First-principles data

Calculations on SrLa$_5$Sn$_3$ (P6$_3$/mcm) with r2SCAN yield an average Bader volume per Sr atom of 22.3 Å^3, an average Bader volume per La atom of 28.1 Å^3 and an average Bader volume per Sn atom of 44.5 Å^3.